We ran HSE06-D3//r²SCAN+rVV10 on CHF<sub>3</sub> on OH/H-terminated Si(100)-(2×1), one of each per dimer, with the OH groups all on one side of the dimer row (coverage 0.85 per nm², intact) (remark: not checked against measurements) and found that its adsorption energy (negative if bound) is -0.23 eV. We ran r²SCAN-D4/SMD//B3LYP-D4 with no outer waters on the aqueous conversion of [Hg(OH)(H2O)2]⁺ (distorted T-shaped, singlet) to [Hg(OH)(H2O)]⁺ (linear, singlet) (balanced by liquid water) (remark: not checked against measurements) and found that its standard Gibbs energy change at 25 °C is 4.0 kJ/mol. We ran PBE0-D3(BJ) on the gas-phase reaction MoO(OMe)4 → MoO(OMe)3 + OMe (remark: not checked against measurements) and found that its bond dissociation enthalpy at 298 K is 258.8 kJ/mol and its reaction entropy at 298 K and 1 bar is 207 J/(mol K). When the gas-phase reaction Ag(NMe2) → Ag + NMe2 is calculated with a collision-limit estimate on ωB97M(2)//PBE0-D3(BJ) (remark: not checked against measurements), the log10 of an upper bound on the high-pressure rate constant in s⁻¹ (200 °C) is 3.4, the log10 of an upper bound on the high-pressure rate constant in s⁻¹ (300 °C) is 5.6 and the log10 of an upper bound on the high-pressure rate constant in s⁻¹ (400 °C) is 7.2. We ran r²SCAN ΔSCF on r²SCAN+rVV10 geometries on a Cl atom (bonded to H, and to Ru of the surface) of intact adsorbed HCl on bare RuAl(110) (coverage 1.00 per nm²) (remark: its lab check passed, but had no case like this; at best metastable, as a reacted form is lower) and found that its core-level Cl 2p3/2 binding energy (from the Fermi level, calibrated to one measured line) is 200.71 eV. We ran RPBE on Au3 cluster on Cu(100) (lowest form found, unreacted with the surface) (remark: the same calculation in r2SCAN+rVV10 missed its lab check) and found that its binding energy per atom against isolated adatoms (positive if bound) is 0.06 eV, its energy to detach one atom as an isolated adatom is 0.12 eV, its energy per atom relative to the bulk metal is -0.26 eV and its binding energy per atom against free atoms (positive if bound) is 2.72 eV. When the gas-phase dissociation PF2Cl → PFCl + F is calculated with PBE0-D3(BJ)//ωB97X-D3(BJ) (remark: not checked against measurements), the bond dissociation energy at 0 K is 5.12 eV. We ran rev-vdW-DF2 on the decomposition of chemisorbed or physisorbed HCO to surface-bound CH and O on Ni/Si-terminated NiSi(111) (remark: not checked against measurements) and found that its reaction energy (each species adsorbed separately) is -0.97 eV.